compound & space group & case & theory & remark & result \\
\hline
B4PAs2Sb & Pmm2 & neutral P vacancy, 32-atom cell, from the pure elements & r²SCAN & - & formation energy E$_f$ 5.71 eV \\
(11$\bar{2}$0) AlInAsSb surface & R3m, #160 & d$_{slab}$ = 6.5 Å & LDA & - & electron affinity (EA) 4.79 eV \\
ZrFeNiSi2 & I-4m2 & (100) surface, 7.4 Å film & GGA-PBEsol & - & mean distance to the closest neighbouring atom 2.323 Å; extent of the slab's atomic coordinates along the surface normal 5.849 Å; min. internuclear distance 2.189 Å \\
Hf2Fe2Zn & P4/mbm & neutral Hf vacancy, 30-atom cell, from the pure elements & N12 & doubtful: it includes the strain energy of another functional's geometry & formation energy E$_f$ 2.90 eV \\
(001) indium orthovanadate-V surface & - & d$_{slab}$ = 7.4 Å & GGA-PBEsol & - & theoretical E$_g$ 1.56 eV \\
BiSbSeTe$_2$ & Cm, #8 & atomically thin sheet, 1-layer slab & rVV10 & - & ionization potential 5.31 eV \\
AuGaTe3 & P-1 & (010) surface, 12.8 Å film & GGA-PBEsol & - & electron affinity (EA) 4.60 eV \\
RuVTi$_2$O$_6$ & R3, #146 & neutral vacancy on the Ti sublattice (v$_\text{Ti}$) (site 2 of 2), 40-atom supercell, referenced to the pure elements & r²SCAN+rVV10 & doubtful: it includes the strain energy of another functional's geometry & formation energy E$_f$ 3.61 eV \\